DFT results

Crystal  System  Method  Remark  E(pre-reaction complex) − E(surface) − E(gas-phase reactant) [eV]  E(separated products) − E(separated reactants) [eV]  Energy of reaction with all products still adsorbed, relative to the isolated reactants [eV]  Gaseous product desorption energy [eV]
(101)-oriented alpha-cristobalite SiO2 with a silanol number of 4.9 OH/nm2 (all single silanols)  reaction O-SiHMe2* + NH3 → O-SiMe2(NH2)* + H2 (co-reactant's ligand exchange; following O-H* + SiH2Me2 → O-SiHMe2* + H2; the grafted Si is bonded to one O of the surface), simulation cell of area 1.63 nm²  HSE06-D3(BJ)//r2SCAN+rVV10 with a ωB97M-V cluster correction  not checked against measurements  -0.68  -0.86  -0.93  0.07